According to r²SCAN, a Ga vacancy near the Si3N4/Al0.25Ga0.75N interface, polar faces (3.2 Å into the Al0.25Ga0.75N from interface 1, the metal face, (0001), of Al0.25Ga0.75N against Si3N4, at a site bonded to 4 N) (remark: one site in one model; the same calculation in HSE06 missed its lab check) has a transition level above valence band of Al0.25Ga0.75N (0/-1) of 1.12 eV, a transition level above valence band of Al0.25Ga0.75N (-1/-2) of 1.44 eV and a transition level above valence band of Al0.25Ga0.75N (-2/-3) of 1.90 eV.
At the r²SCAN level, an Al vacancy in the near-interface region of SiO2 on polar-face Al0.25Ga0.75N (5.9 Å into the Al0.25Ga0.75N from interface 1, the metal face, (0001), of Al0.25Ga0.75N against SiO2, at a site bonded to 4 N) (remark: one site in one model; a broken-symmetry spin state; the same calculation in HSE06 missed its lab check) shows a transition level above valence band of Al0.25Ga0.75N (0/-1) of 0.60 eV.
At the r²SCAN level, an O vacancy with added NH near the interface of Al2O3 on Al0.25Ga0.75N(0001) (0.8 Å into the amorphous Al2O3 from interface 1, the Ga face, (0001), of Al0.25Ga0.75N against Al2O3) (remark: one site in one model; one charge is only metastable; the glass itself may hold the carrier; the same calculation in HSE06 missed its lab check) shows a transition level above valence band of Al0.25Ga0.75N (+2/0) of -0.03 eV and a transition level above valence band of Al0.25Ga0.75N (+1/0) of -0.17 eV.